[MACE-MPA-0 (machine-learned potential)] orthorhombic SnSr6GeO2 [#44]: polycrystalline shear modulus in the Voigt-Reuss-Hill approximation = 31.91 GPa, aggregate Young's modulus Y (VRH) = 78.17 GPa, max. Γ phonon freq. (computed cell) = 294.6 1/cm, E_mix (ref. Sr3GeO and Sr3SnO, both Imma) = 6.834 meV per atom, Poisson's ratio (Voigt–Reuss–Hill average) = 0.225, polycrystalline longitudinal sound velocity = 4.388 km s⁻¹
[PET-MAD-S 1.6 (machine-learned potential)] Mg3Sc4 [Fmmm]: atomic volume = 24.1 Å³/atom